{"compound": "amorphous InGaZnO4", "system": "O atom (bonded to 2 In and 1 Ga; 3.93 Å from the defect) at an O vacancy holding one H (charge -1; as H on metal; the missing O was bonded to 1 Ga and 2 Zn; nearest metals Zn at 1.9 Å, Ga at 2.0 Å, Zn at 2.1 Å, Ga at 2.6 Å and Zn at 2.9 Å)", "method": "r2SCAN", "remark": "such values missed their lab check; a learned potential made the glass; metals trap two of the electrons, and in HSE06 such forms are almost never as stable as charge +1; includes a lasting rearrangement of the glass", "quadrupole coupling C_Q of ¹⁷O [MHz]": 5.68, "field-gradient asymmetry η": 0.48}